[HSE06] NaRbS [P4/nmm, No. 129], (100)-oriented surface, 9.3 Å thick film: calculated band gap = 2.69 eV
[PBEsol+DMFT] CoCu2Ru [P4/mmm, No. 123], (110)-oriented surface, 5.3 Å thick film: calculated band gap = 0.00 eV
[PBEsol] NiRu4 [Immm, No. 71], (010)-oriented surface, 3.7 Å thick film: calculated band gap = 0.00 eV
[AM05] O9Pb3SnZr2 [Cm, No. 8]: calculated band gap = 3.04 eV